| Formula | Method | Remark | Result |
|---|---|---|---|
| formation of cyclo[C(CCH₂)CCCHCH]* and H* from cyclo[C(CCH₃)CCCHCH]* on the NiSi(111) facet with Ni/Si termination | harmonic transition-state theory on rev-vdW-DF2 | this method missed its lab check on barriers | log₁₀ of the forward rate constant kf (s⁻¹) at 200 °C 4.4; log₁₀ of the forward rate constant kf (s⁻¹) at 300 °C 5.8; log₁₀ of the forward rate constant kf (s⁻¹) at 400 °C 6.8; log10 of the site-normalized backward rate constant in s⁻¹ at unit coverages, 300 °C 5.4 |
| the reaction C2H2* + O* → CHC* + OH* on Ir(211) | harmonic transition-state theory on rev-vdW-DF2 | this method missed its lab check on barriers | common logarithm of the rate constant of the forward reaction in s⁻¹ per site, at 200 °C and unit coverages -6.3; common logarithm of the rate constant of the forward reaction in s⁻¹ per site, at 300 °C and unit coverages -2.8; common logarithm of the rate constant of the forward reaction in s⁻¹ per site, at 400 °C and unit coverages -0.4; log10 of the site-normalized backward rate constant in s⁻¹ at unit coverages, 300 °C -4.0 |
| reaction AlH2(CH3CH(CH3)O)* → AlH2* + CH3CH(CH3)O* on Al-terminated γ-TiAl(110) | harmonic transition-state theory on r2SCAN+rVV10//rev-vdW-DF2 | the same calculation in rev-vdW-DF2 missed its lab check on barriers; the slab's lower magnetic state isn't used | log₁₀ of the forward rate constant kf (s⁻¹) at 200 °C 6.3; log₁₀ of the forward rate constant kf (s⁻¹) at 300 °C 7.4; log₁₀ of the forward rate constant kf (s⁻¹) at 400 °C 8.2; log10 of the site-normalized backward rate constant in s⁻¹ at unit coverages, 300 °C 10.1; log10 of the probability of reaction per surface impingement from the gas at 300 °C 0.0 |
| loss of one H atom from adsorbed CH₃CHCHC(CH₃)O to the Al/Ir-terminated IrAl(110) surface, leaving CH₃CCHC(CH₃)O* and H* | harmonic transition-state theory on RPBE//rev-vdW-DF2 | - | log₁₀ of the forward rate constant kf (s⁻¹) at 200 °C 5.5; log₁₀ of the forward rate constant kf (s⁻¹) at 300 °C 6.9; log₁₀ of the forward rate constant kf (s⁻¹) at 400 °C 7.9; log10 of the site-normalized backward rate constant in s⁻¹ at unit coverages, 300 °C 3.3; log10 of the probability of reaction per surface impingement from the gas at 300 °C -9.8 |